Simulation summary

crystal, case, method, remark, binding energy (positive if bound) relative to interstitial H 5.0 Å into the amorphous SiO2 (Fermi level at the CBM of amorphous InGaZnO4) [eV]
H-decorated O vacancy near the interface of amorphous SiO2 on amorphous InGaZnO4 (interface model 2), "a-InGaZnO4 side of interface 2, d = 0.5 Å", HSE06, one site in one model; the defect moves or rebonds away from this site; a lower structure may be missing; not checked against measurements, 0.27